First-principles data

crystal	space group	system	theory	remark	result
the reaction Ru(tmm)(CO)2* → Ru(CO)2* + tmm* on Ru(10-11)	-	tmm: trimethylenemethane	RPBE//rev-vdW-DF2	this method puts whole depositions too far uphill	reaction energy (each species adsorbed separately) -0.35 eV
ferroelectric lithium metatantalate	-	Ti incorporated on the Li sublattice, chemical potentials referenced to the elemental phases	HSE06	a hybrid suits this metal reservoir poorly; not checked against measurements	formation energy with Fermi level at valence band top (charge -1) 6.78 eV
low-density non-crystalline InGaZnO4 (mass density 5.53 g/cm³)	-	Zn atom (bonded to 4 O at 1.90 to 2.00 Å), quenched structure 7, no defects	r²SCAN with semicore states	such values missed their lab check; a learned potential made the glass	quadrupole coupling C_Q of ⁶⁷Zn 25.2 MHz
reaction H3PO4 + Ti(OH)3(NH2) → NH3 + Ti(OH)3(OP(O)(OH)2) in water	-	undissociated solutes at 1 mol L⁻¹ in pure water, no explicit solvent molecules	PBE0-D3(BJ)/SMD//B3LYP-D4	checked against only a few measurements	Gibbs energy of reaction at 25 °C -28.3 kJ/mol
indium gallium oxide (amorphous, 1 In per 2 Ga)	-	O atom (bonded to 2 In and 1 Ga; 2.96 Å from the defect) at an O vacancy holding one H (charge -1; as H on metal; the missing O was bonded to 4 In; nearest metals In at 2.0 Å, In at 2.1 Å, In at 2.2 Å, In at 2.8 Å and Ga at 3.3 Å)	HSE06 on r²SCAN geometries	such values missed their lab check; a learned potential made the glass; metals trap two of the electrons, and in HSE06 such forms are almost never as stable as charge +1	quadrupole coupling C_Q of ¹⁷O 4.20 MHz
electron-attachment-induced fragmentation of vapor-phase SiHCl3 into SiCl3⁻ and neutral H	-	-	B2GP-PLYP-D3(BJ)//ωB97X-D3(BJ)	not checked against measurements	thermochemical threshold energy at 0 K 0.96 eV
aqueous process yielding P(O)(OH)2(OGa(OH)2(H2O)) + PH3 from H3PO4 + Ga(OH)2(PH2)(H2O)	-	undissociated solutes at 1 mol L⁻¹ in pure water, no explicit solvent molecules	DLPNO-CCSD(T)/CBS//B3LYP-D4 plus ωB97M-V/SMD solvation	checked against only a few measurements	Gibbs energy of reaction at 25 °C -52.4 kJ/mol
gas-phase dissociation PtCp(OH) → Pt(OH) + Cp	-	-	r²SCAN-D4//ωB97X-D3(BJ)	not checked against measurements	bond dissociation energy at 0 K 3.41 eV
aqueous oxidation of the Si-Sb bond of SiH2(OH)-SbH2 (a cluster model of antimony-doped silicon) by HO2⁻	-	3 additional explicit water molecules, 1 M etchant, stepwise oxidation	ωB97M-V/C-PCM//B3LYP-D4	this method missed its lab check; the change with temperature is unreliable	log10 of the Eyring rate per bond in s⁻¹ (80 °C, 1 mol/L of etchant) 7.9
gaseous RhCp(N2)⁻	-	anion of: (cyclopentadienyl)(dinitrogen)rhodium	ωB97M-V//ωB97X-D3(BJ)	-	ground-state spin multiplicity 2
clean W(110)	-	reaction Mo(NMe2)4 → C8H23MoN4* + H* (by C-H scission; Mo(NMe2)4 = tetrakis(dimethylamido)molybdenum) at a full inhibitor layer of butanethiol (bound by BuSH → C4H9* + S* + ½ H2; 2.7 per nm²), less one molecule per cell,, surface cell area 1.48 nm², p = 10 Pa	transition-state theory on rev-vdW-DF2//r²SCAN+rVV10	not checked against measurements; an unconfirmed saddle; with estimated vibrations	log10 of the reverse rate constant in s⁻¹ (250 °C) 4.6; log10 of the reaction probability per collision (250 °C) -6.0
bare cubic TaN(100), distorted	-	surface Ta atom (bonded to 5 N, and to Si of the adsorbate; 0.6 Å below the adsorbate-free surface's top heavy atom) beside reacted SiH2I2 (split into H2ISi (on Ta) and I (on Ta)), coverage 0.65 per nm²	r²SCAN ΔSCF on r²SCAN+rVV10 geometries	its lab check passed, but had no case like this; the thin slab distorts; the surface is metastable, as it has a lower form; the slab is probably too thin, so it may be 0.4 eV off; other products may be lower	core-level Ta 4f7/2 binding-energy shift (relative to the substrate's own line) -0.27 eV; initial-state part of the Ta 4f7/2 shift (relative to the substrate's own line) -0.37 eV; final-state (screening) part of the Ta 4f7/2 shift (relative to the substrate's own line) 0.10 eV
rhombohedral yttrium oxide fluoride	R-3m	W incorporated on the Y sublattice	r²SCAN with HSE06 band edges	such peaks were too low in GaN	emission peak if radiative (hole capture at charge +1) 2.03 eV
β-Si3N4(0001) surface terminated with 6.0 OH nm⁻² and 6.0 NH nm⁻²	-	reaction O-H* + Mo(C6H6)2 → O-Mo(C6H6)(C6H6·H)*, surface cell area 1.50 nm², p = 10 Pa	transition-state theory on optB88-vdW//r²SCAN+rVV10	r2SCAN+rVV10 missed its lab check on sticking probabilities; a lower path may exist; a structure isn't fully relaxed; the slab has a lower form	log10 of the forward rate per site in s⁻¹, ignoring the reverse reaction (250 °C) -6.8
free-standing 2H-WS2 monolayer with Bi at the W site	-	-	HSE06	such sites, shapes and spins missed their lab check	net spin moment (charge +1) 2 μB; distance from the Bi atom to its nearest neighbour, S (charge +1) 2.65 Å; Bader charge of the Bi atom (charge +1) 1.32 e; net spin moment (charge 0) 1 μB; distance from the Bi atom to its nearest neighbour, S (charge 0) 2.62 Å; Bader charge of the Bi atom (charge 0) 1.31 e
gaseous InCl2(NHtBu)	-	name: (tert-butylamido)dichloroindium	ωB97M-V//ωB97X-D3(BJ)	not checked against measurements; the ion is at best metastable	adiabatic ionization energy 8.33 eV
cadmium(II) sulfide	P6_3mc	growth-type intrinsic stacking fault (I1) on (0001)	PBEsol on r²SCAN geometries	-	step in an electron's potential energy across the fault (going towards the cation face) -0.035 eV
reaction [TaF4(OH)2]⁻(aq) ⇌ [TaOF4(OH)]²⁻(aq) + H⁺(aq)	-	-	ωB97M-V/C-PCM//B3LYP-D4 with no outer waters and a literature proton hydration energy	the same calculation in ωB97M-V/SMD missed its lab check	pKa at 25 °C 11.0
clean Mo(110)	-	bis(tert-butylimido)bis(dimethylamido)molybdenum adsorbed on a full inhibitor layer of bis(dimethylamino)dimethylsilane (bound by SiMe2(NMe2)2 → SiC6H17N2* + ½ H2; 2.0 per nm²), less one molecule per cell,, 1.54 nm² of surface per supercell	r²SCAN+rVV10	not checked against measurements; the inhibitors move aside, over an unknown barrier	molecular adsorption energy (negative if bound) -1.52 eV
free-standing (100) slab of monoclinic (P21/c) ZrO2 with 6 cation layers	-	with 1 adsorbed HCl per face in a 28 Å² surface unit cell	one-shot HSE06 on r²SCAN+rVV10 orbitals and geometries	not checked against measurements; sensitive to the arrangement of H; the k-mesh can miss a band edge	ionisation energy (mean of both faces) 9.02 eV; electron affinity (mean of both faces) 4.00 eV; theoretical band gap (counting any surface states) 5.01 eV
H adsorbed on clean Ge(100)-p(2×2) with tilted dimers, 4.7 atoms/nm²	-	periodic surface cell, 1.28 nm² in area	r²SCAN+rVV10	-	mean Bader charge before the modification (surface Ge bonded to 1 H of the added atoms) 0.07 e; mean Bader charge after the modification (surface Ge bonded to 1 H of the added atoms) 0.31 e; mean length of the intact back bonds to Ge before the modification (surface Ge bonded to 1 H of the added atoms) 2.500 Å; mean length of the intact back bonds to Ge after the modification (surface Ge bonded to 1 H of the added atoms) 2.465 Å
loss of O⁻ from GaOBr on gas-phase electron attachment to leave neutral GaBr	-	-	CCSD(T)//ωB97X-D3(BJ)	not checked against measurements	thermochemical threshold energy at 0 K 1.82 eV
gas-phase reaction SiCl(CH3)3 + SiH3NHSiH3 → Si(CH3)3(N(SiH3)2) + HCl	-	second reactant: a molecular model of an imide bridge; surface modeled: silicon nitride	transition-state theory with Eckart tunneling on CCSD(T)//ωB97X-D3(BJ)	not checked against measurements	log10 of the rate constant in cm³ molecule⁻¹ s⁻¹ (100 °C, high-pressure limit) -34.2; log10 of the rate constant in cm³ molecule⁻¹ s⁻¹ (200 °C, high-pressure limit) -30.3; log10 of the rate constant in cm³ molecule⁻¹ s⁻¹ (300 °C, high-pressure limit) -27.7; log10 of the rate constant in cm³ molecule⁻¹ s⁻¹ (400 °C, high-pressure limit) -25.9
gaseous ZrF	-	name: zirconium monofluoride	PBE0-D3(BJ)//ωB97X-D3(BJ)	a ground state's spin is unsure	vertical ionization energy 6.58 eV
the intermediate in the aqueous cleavage of the Si-O bond of Si(CH3)3-OSiH3 (a cluster model of a low-k organosilicate) by acetic acid	-	3 further explicit waters, etchant at 1 mol/L, associative path; at this point: adduct	B3LYP-D4/C-PCM	-	Si-O distance (bond to the leaving group) 1.900 Å
the gas-phase dissociative ionization e⁻ + C6H5Cl → Ph⁺ + Cl + 2 e⁻	-	parent molecule: chlorobenzene	ωB97M-V//ωB97X-D3(BJ)	-	thermochemical threshold energy at 0 K 12.29 eV
single Cr adatom on suspended graphene with a tetravacancy made by removing one C atom and its three neighbours, each of its 6 edge atoms terminated by one H	-	at its landing site	r²SCAN+rVV10	this method missed its lab check	distance from the sheet's mid-plane 0.69 Å
gaseous TiCpH	-	name: (cyclopentadienyl)hydridotitanium	ωB97M-V//ωB97X-D3(BJ)	-	ground-state spin multiplicity 3
LiPtGa2	Fm-3m	at the r2SCAN equilibrium geometry	r²SCAN+SOC	-	ballistic conductance per area (across the (001) plane) 0.623 ×10¹⁵ S/m²; ballistic conductance per area (across the (110) plane) 0.626 ×10¹⁵ S/m²; ballistic conductance per area (across the (111) plane) 0.660 ×10¹⁵ S/m²
polar o-Hf0.5Zr0.5O2 with 3.12% of the cations replaced by Mg and 1.56% of the O sites left vacant as compensation	-	(111) film, +3% biaxial strain, Zr16Hf15MgO63 SQS cell, single domain, axis 1 = long axis, axis 3 ∥ P (fluorite reference)	PBEsol	not checked against measurements	elastic constant C11 214 GPa; elastic constant C22 345 GPa; elastic constant C33 352 GPa; elastic constant C23 102 GPa; elastic constant C13 52 GPa; elastic constant C12 72 GPa
amorphous-phase Ga2O3	-	Ga atom (bonded to 6 O at 1.90 to 2.14 Å), quenched structure 4, no defects	r²SCAN with semicore states	such values missed their lab check; a learned potential made the glass	quadrupole coupling C_Q of ⁷¹Ga -16.4 MHz
amorphous In-Ga oxide (In:Ga = 1:1)	-	In atom (bonded to 5 O; 3.65 Å from the defect) at an O vacancy (charge +2; the missing O was bonded to 1 In and 2 Ga; nearest metals In at 2.1 Å, Ga at 2.2 Å, Ga at 2.3 Å, Ga at 2.7 Å and Ga at 3.2 Å)	r2SCAN	not checked against measurements; a learned potential made the glass; includes a lasting rearrangement of the glass; without the cell's charged background, about 0.2 eV higher per unit of positive charge; with the core hole its sign may differ	initial-state In 1s binding-energy shift (relative to its element's mean in the defect-free film) -0.08 eV; initial-state In 1s binding-energy shift (relative to the same atom without the defect) 0.15 eV